tetragonal WSi2 [I4/mmm] was studied in DFT-r2SCAN (remark: not checked against measurements), where its areal ballistic conductance for transport normal to the (001) plane equals 0.135 ×10¹⁵ S/m², its areal ballistic conductance for transport normal to the (100) plane equals 0.129 ×10¹⁵ S/m², its areal ballistic conductance for transport normal to the (110) plane equals 0.132 ×10¹⁵ S/m², its areal ballistic conductance for transport normal to the (101) plane equals 0.146 ×10¹⁵ S/m², its areal ballistic conductance for transport normal to the (111) plane equals 0.140 ×10¹⁵ S/m² and its ballistic conductance per area, mean over all planes equals 0.146 ×10¹⁵ S/m².

Within transition-state theory on rev-vdW-DF2//r²SCAN+rVV10, the reaction Hf(NO3)4 → HfN4O12* (with its ring open) at a full inhibitor layer of butanethiol (bound by BuSH → C4H9S* + ½ H2; 5.7 per nm²) on clean Ru(0001) (1.57 nm² cell, gas at 10 Pa) (remark: not checked against measurements; an unconfirmed saddle; the adsorbed precursor is ionized, so this holds only at about one per cell; the inhibitors move aside, over an unknown barrier; with estimated vibrations) is found to have an Arrhenius activation energy for reaction from the adsorbed state (250 °C) of 3.00 eV and a log10 of the rate constant from the adsorbed state in s⁻¹ at 250 °C of -16.9.